Simulation summary

Within optB88-vdW//rev-vdW-DF2, the bond scission of adsorbed WHO2Cl that gives WO2Cl* and H* on tungsten (110) (remark: this method puts whole depositions too far uphill) is found to have a ΔE_rxn (species adsorbed separately) of -0.45 eV.
Within ωB97M-V//r2SCAN+rVV10, HBr/Si(100)-(2×1) with NH2 and H on opposite ends of each dimer and every NH2 on the same side of the row (coverage 0.85 per nm², reacted: split into Br (unbound) and H (on N), 1 Br-H bond opened) (remark: not checked against measurements; other products may be lower) is found to have an energy of reactive adsorption from the gas phase, negative for exothermic adsorption of -1.01 eV.
Within LAK + a wind-force scattering model, the jump of one solute Al atom into a neighboring Ru vacancy in Ru [P63/mmc] (2.7 Å jump with fractional vector 1, 1, 0) (remark: the same calculation in r2SCAN missed its lab check; its sign is often wrong in transition metals) is found to have a K (= Z*w·ρ, j ∥ jump direction, negative along the electron flow) of 68 μΩ-cm.
Within harmonic transition-state theory on optB88-vdW//rev-vdW-DF2, the bond scission of adsorbed CH3C(CH)CH2 that gives CH3C(CH)CH* and H* on molybdenum (321) (remark: the same calculation in rev-vdW-DF2 missed its lab check on barriers) is found to have a log10 kf(200 °C) in s⁻¹ of 8.4, a log10 kf(300 °C) in s⁻¹ of 9.2, a log10 kf(400 °C) in s⁻¹ of 9.8 and a common logarithm of the rate constant of the back reaction in s⁻¹ per site, at 300 °C and unit coverages of 2.5.
Within r2SCAN+rVV10, a loss peak (mostly the O-H stretch of OH bonded to Si; the higher in wavenumber of 2 such) in the infrared difference spectrum (after less before, reacting groups only, field normal to the surface, 20 cm-1 line width) of the step O-H* + SiMe3Cl → O-SiMe2Cl* + CH4 on amorphous SiO2 with 4.1 OH/nm² (A_cell = 1.5 nm²) (remark: such values missed their lab check in r2SCAN+rVV10; one small patch, and a learned potential made the glass; the product may have lower forms) is found to have a harm. freq. of 3861 cm⁻¹.
Ru on Y's site in cubic Y2O3 [Ia-3] (on the 8a site with 6 O neighbours at a mean 2.28 Å) was studied in r2SCAN with HSE06 band edges, where its ZPL energy for hole capture by the 0 charge state equals 3.06 eV, its relaxation energy for hole capture in charge state 0 equals 0.83 eV, its mean energy of the phonons coupled to hole capture by a centre of charge 0 equals 64 meV, its lower limit of the Huang-Rhys parameter for hole capture at q = 0 equals 13.0, its classical energy barrier for hole capture by multiphonon emission at charge 0 equals 1.50 eV and its FWHM at 300 K of the luminescence from hole capture by a centre of charge 0 equals 0.59 eV.
Within DFT-r2SCAN, Cl at a vacancy trap on the Al sublattice of cobalt monoaluminide (CoAl) [Pm-3m] (Cl coordinated by 8 Co and 1 Al) (remark: run without spin, though r2SCAN would give the crystal moments) is found to have a ħω_min of the three Cl normal modes (frozen host) of 28 meV, a Cl LVM energy (middle of 3 modes, fixed host) of 31 meV and an energy of the highest of the three local vibrational modes of Cl in a frozen host lattice of 31 meV.
the reaction W((CH3)3CN)(N(CH3)2)* → W((CH3)3CN)* + N(CH3)2* on Si-terminated tetragonal WSi2(112) was studied in harmonic transition-state theory on optB88-vdW//rev-vdW-DF2 (remark: the same calculation in rev-vdW-DF2 missed its lab check on barriers), where its log10 kf(200 °C) in s⁻¹ equals 8.2, its log10 kf(300 °C) in s⁻¹ equals 9.2, its log10 kf(400 °C) in s⁻¹ equals 9.8 and its common logarithm of the rate constant of the back reaction in s⁻¹ per site, at 300 °C and unit coverages equals 7.6.
Within r2SCAN+rVV10, one Na atom on free-standing monolayer h-BN with a six-atom hole (one ring) whose 6 rim atoms each carry one H (remark: this method missed its lab check) is found to have a binding energy at the most stable site, relative to the free atom (positive = bound) of 0.17 eV, a saddle-point energy for permeation relative to the free atom of 0.95 eV, an energy of the Na atom at its global minimum site, bulk Na as reference of 0.96 eV, a transition-state energy of through-layer migration, bulk sodium as reference of 2.08 eV, a most favourable site energy, adatom on the perfect sheet taken as zero of -0.03 eV and an energy difference between the penetration transition state and an adatom on the pristine sheet, positive if the transition state is higher of 1.09 eV.
gaseous Y(OH) (name: hydroxoyttrium) was studied in binary-encounter-Bethe (BEB) theory on Hartree-Fock orbitals with an ωB97M-V threshold (remark: not checked against measurements; Hartree-Fock's electronic state may differ from DFT's), where its total electron impact ionisation cross-section at 8 eV equals 1.53 Å², its total electron impact ionisation cross-section at 10 eV equals 2.95 Å², its total electron impact ionisation cross-section at 12 eV equals 3.97 Å², its total electron impact ionisation cross-section at 15 eV equals 5.09 Å², its total electron impact ionisation cross-section at 20 eV equals 6.39 Å² and its total electron impact ionisation cross-section at 30 eV equals 7.51 Å².
Within B2GP-PLYP-D3(BJ)//ωB97X-D3(BJ), the gas-phase dissociation tBuCHO → (CH3)3CCO + H (parent molecule: 2,2-dimethylpropanal) (remark: not checked against measurements) is found to have a dissociation energy at 0 K of 3.68 eV.
An O atom (neighbours Ga at 1.85 Å (which has 4 O), Zn at 2.01 Å (5 O), Zn at 2.04 Å (4 O), Zn at 2.07 Å (4 O); 2.53 Å from the defect) at interstitial H (charge 0; as H on metal; nearest metals Zn at 1.7 Å, Zn at 1.8 Å, Ga at 3.2 Å, Ga at 3.3 Å and Ga at 3.3 Å) in amorphous Ga-Zn-O with Ga:Zn = 1:1 was studied in DFT-r2SCAN (remark: a learned potential made the glass; the structure isn't a minimum in HSE06; this form is never the stable one in HSE06), where its atomic s spin population ρs in the PAW sphere equals 0.004 electrons and its p-projected spin density integrated over the atomic PAW sphere equals 0.107 electrons.
Within vdW-DF2, iPrOH adsorbed on Co(0001), with a full layer of H in fcc hollows (coverage 1.19 × 10¹⁴ cm⁻², molecular state) (remark: not checked against measurements) is found to have an energy of adsorption, negative when adsorption is favorable of -0.32 eV.
Within r2SCAN ΔSCF on r2SCAN+rVV10 geometries, a surface Al atom (bonded to 4 O, and to O of the adsorbate; 2.4 Å below the adsorbate-free surface's top heavy atom) beside reacted CO2 (turned into CHO3 (with OH from the slab, on Al)) on amorphous Al2O3 with 7.2 OH per nm² (coverage 0.90 per nm²) (remark: one small patch, and a learned potential made the glass; the surface is metastable, as it has a lower form; its calibration, in a metal, may not carry over; other products may be lower) is found to have an Al 2p3/2 binding energy (referenced to the vacuum level of the adsorbate-free surface, calibrated to one measured line) of 80.30 eV.
Within DFT-HSE06, a carbon-on-oxygen substitution in rutile titanium(IV) oxide [P42/mnm] (remark: this charge state isn't settled) is found to have a nearest-neighbour C–O distance, charge state +6 of 1.26 angstrom, an off-center displacement of C (charge state +6) of 2.21 angstrom, a nearest-neighbour C–Ti distance, charge state -2 of 1.88 angstrom and an off-center displacement of C (charge state -2) of 0.02 angstrom.
Within LAK on r2SCAN geometries, an O atom (neighbours Ga at 1.98 Å (which has 6 O), Ga at 1.99 Å (4 O), In at 2.26 Å (5 O), In at 2.47 Å (5 O); 2.49 Å from the defect) at an O vacancy holding one H (charge -1; as H on metal; the missing O was bonded to 1 In, 1 Ga and 2 Zn; nearest metals Ga at 1.9 Å, In at 2.2 Å, Zn at 2.2 Å, Zn at 2.7 Å and Zn at 3.6 Å) in amorphous InGaZnO4 (cooled at 270 K/ps) (remark: such values missed their lab check; a learned potential made the glass; it may ionize in a larger cell; metals trap two of the electrons, and in HSE06 such forms are almost never as stable as charge +1) is found to have a ¹⁷O QCC (C_Q) of 3.17 MHz and an electric field gradient asymmetry parameter of 0.71.
Interstitial P in β-Si3N4 [P63/m] was studied in DD-RSH-CAM (remark: a lower state may be missing; this method missed its lab check on levels), where its ZPL energy for hole capture by the -1 charge state equals 3.79 eV, its relaxation energy for hole capture in charge state -1 equals 0.79 eV, its mean energy of the phonons coupled to hole capture by a centre of charge -1 equals 81 meV, its lower limit of the Huang-Rhys parameter for hole capture at q = -1 equals 9.8, its classical energy barrier for hole capture by multiphonon emission at charge -1 equals 2.84 eV and its Eem (radiative h⁺ capture, initial charge -1) equals 3.00 eV.
Within r2SCAN ΔSCF on r2SCAN+rVV10 geometries, an N atom (bonded to O, and to 3 Cu of the surface) of intact adsorbed NO on clean (111) surface of copper (θ = 1.14 nm⁻²) is found to have a N 1s BE (vs. EF, one-point calibration to experiment) of 399.27 eV.
the reaction CH3C* → CH2C* + H* on Co/Si-terminated CoSi(100) was studied in rev-vdW-DF2 (remark: not checked against measurements), where its ΔE_rxn (species adsorbed separately) equals 0.36 eV.
The reaction [C5H7O2]* + MoCp2H2 → H* + [C5H7O2]MoH(C5H5)2* (MoCp2H2 = bis(cyclopentadienyl)dihydridomolybdenum) at a full inhibitor layer of acetylacetone (enol) (bound by Hacac → C5H7O2* + ½ H2; 3.4 per nm²), less one molecule per cell, on bare (100) face of TiN (slab cell with a surface area of 1.78 nm²) was studied in r2SCAN+rVV10 (remark: not checked against measurements; from a constrained structure, not a true saddle; the constraint may raise the top), where its ETS − E(separated reactants) equals 2.45 eV and its activation energy from the adsorbed state equals 2.98 eV.
the gas-phase reaction HfI4 + C6H5OH → Hf(OC6H5)I3 + HI (second reactant: a molecular model of a phenolic hydroxyl; surface modeled: an oxidised carbon mask, or a resist) was studied in r2SCAN-D4//ωB97X-D3(BJ) (remark: not checked against measurements), where its ΔH‡(298 K) relative to separated reactants on the singlet surface equals 7.3 kJ mol⁻¹.
the silyl-transfer reaction In(CH3)3 + Si2H6 → In(SiH3)(CH3)2 + SiH3CH3 in the gas phase was studied in r2SCAN-D4 on a saddle from the learned potential OrbMol-v2 (remark: not checked against measurements; DFT didn't confirm this saddle), where its relative electronic energy ΔE of the singlet TS (separated reactants as zero) equals 120.3 kJ mol⁻¹.
Within DFT-r2SCAN, an O atom (bonded to 1 In and 2 Ga; 3.35 Å from the defect) at an O vacancy (charge +2; the missing O was bonded to 1 In, 1 Ga and 2 Zn; nearest metals Zn at 2.4 Å, Zn at 2.4 Å, Ga at 2.6 Å, Zn at 3.3 Å and Ga at 3.4 Å) in amorphous In-Ga-Zn oxide (In:Ga:Zn = 1:1:2) (remark: such values missed their lab check; a learned potential made the glass; includes a lasting rearrangement of the glass) is found to have a ¹⁷O QCC (C_Q) of 4.86 MHz and an electric field gradient asymmetry parameter of 0.39.
Within DFT-r2SCAN, a free-standing wire, 0.45 nm across and running along [100], of aluminium (Al) [Fm-3m] (4 atoms per period) (remark: this method missed its lab check on elements' work functions; magnetic here, unlike the bulk, perhaps spuriously; counted from a Fermi level inside its gap) is found to have a workfunction ϕ of 4.25 eV.
Within PBE0-D3(BJ)//ωB97X-D3(BJ), the gas-phase dissociative ionization e⁻ + YCl3(NCMe) → YCl2(NCMe)⁺ + Cl + 2 e⁻ (NCMe: acetonitrile) (remark: not checked against measurements) is found to have a thermochemical threshold at 0 K of 10.78 eV.
Within RPBE ΔSCF on r2SCAN+rVV10 geometries, a Cl atom (bonded to Al of the surface; one of 2 alike) of reacted SnCl4 (split into Cl3Sn (on Al and Ni) and Cl (on Al and Ni)) on bare NiAl(110) (coverage 1.08 per nm²) (remark: its lab check passed, but had no case like this; other products may be lower) is found to have a Cl 2p3/2 BE (vs. EF, one-point calibration to experiment) of 198.16 eV.
Within rev-vdW-DF2//r2SCAN+rVV10, MoCl5 adsorbed on a full inhibitor layer of acetylacetone (enol) (bound by Hacac + OH* → C5H7O2* + H2O; 3.0 per nm²) on hydroxylated monoclinic ZrO2(-111), with 4.5 bridging OH per nm² (1.33 nm² cell) (remark: not checked against measurements; includes a rearrangement of the surface; the adsorbed precursor is ionized, so this holds only at about one per cell) is found to have an energy change on adsorption of the intact molecule (negative if bound) of -0.51 eV.
aqueous germanium–germanium bond oxidation in the GeH2(OH)–GeH3 cluster model of Ge with peracetic acid as the oxidant (stepwise oxidative pathway, 1 M etchant, 3 added explicit waters) was studied in LC-ωPBE-D3(BJ)/SMD//B3LYP-D4 (remark: this method missed its lab check; B3LYP-D4 and ωB97M-V disagree, so the saddle may be misplaced; ωB97M-V's barriers for Ge and SiGe are far above those from measured etch rates), where its overall free-energy barrier ΔG‡ (25 °C, largest climb from the reactants or any earlier minimum) equals 135.2 kJ mol⁻¹ and its base-10 logarithm of the per-bond Eyring rate in s⁻¹ at 25 °C and an etchant concentration of 1 mol L⁻¹ equals -10.9.
Au on Hf's site in monoclinic HfO2 [P21/c] (charge 0, spin 1/2, about C1 symmetry, nucleus: O with 2 Hf at 2.07 to 2.10 Å and 1 O at 2.36 Å, with the most spin) was studied in DFT-HSE06 (remark: this charge is never the stable one), where its isotropic part of the ¹⁷O hyperfine tensor equals -45.8 MHz, its ¹⁷O axial hyperfine parameter b with A∥ = a + 2b equals -119 MHz, its ¹⁷O CQ equals -13.2 MHz, its asymmetry parameter η equals 0.29, its Voronoi spin population of the atom equals 0.780 electrons and its s contribution to the site's PAW-sphere spin magnetisation equals 0.011 electrons.
Within DFT-HSE06, an O vacancy near the interface of amorphous Al2O3 on amorphous In3GaZn2O8 (5.2 Å into the amorphous Al2O3 from interface 2, at a site bonded to 3 Al) (remark: one site in one model; one charge is only metastable; the glass itself may hold the carrier; this method missed its lab check; includes rebonding) is found to have a charge transition level above the a-In3GaZn2O8 VBM for 0 → +1, at the fixed geometry of the initial charge state of 0.83 eV, a relaxation energy after the vertical transition from charge 0 to +1 of 1.98 eV and a mass-weighted displacement ΔQ between charge states +1 and 0 of 9.7 amu^½ Å.
Cadmium on a lattice site in germanium (Ge) was studied in DD-RSH-CAM (remark: an unsure finite-size correction; spin-orbit coupling matters here, and is left out; may be too deep; a charge may not be stable; this method missed its lab check), where its acceptor ionization energy (0/−1) equals 0.28 eV, its charge-state transition level (0/−1) under the CBM equals 0.43 eV, its charge-state transition level (−1/−2) referenced to the VBM equals 0.49 eV and its charge-state transition level (−1/−2) under the CBM equals 0.23 eV. In the lab, Ge (Fd-3m) shows a defect level above the valence band of 0.05 eV (for Cd, acceptor, impurity ionisation energy), a defect level above the valence band of 0.06 eV (for Cd, 300 K, acceptor), a defect level above the valence band of 0.05 eV (for Cd, double acceptor, first level) and a defect level above the valence band of 0.06 eV (for Cd, double acceptor, first ionisation level).
Within DFT-HSE06, interstitial O in Al7BN8 [Cm] (an ordered alloy) is found to have a nearest-neighbour O–Al distance, charge state -2 of 1.95 angstrom.